DFT results

Task: estimate the LDA result for ordered SnS₁.₅Te₀.₂₅Se₀.₂₅ in Pm (remark: doubtful: it includes the strain energy of another functional's geometry).
Answer: enthalpy of mixing ΔH_mix from the Pm end members Sn₂S₃Se and Sn₂S₃Te 2.478 meV per atom